Computed values

HSE gives Ir₂SSb₂Se (P2₁, monoclinic) a formation energy of -0.67 eV/atom.

PET-MAD-S 1.6 (machine-learned potential) gives C₂Ge₅Si₈Sn (Fmm2, orthorhombic) a formation energy of 0.30 eV/atom.

HSE06+D3(BJ) predicts that Hf₂TaSe₆ (hafnium tantalum selenide) (R3̄, rhombohedral) (remark: doubtful: it includes the strain energy of another functional's geometry) has a formation energy of -1.27 eV/atom.

SevenNet-0 (machine-learned potential) gives CaFHO (Pmn2₁, orthorhombic) a formation energy of -2.67 eV/atom.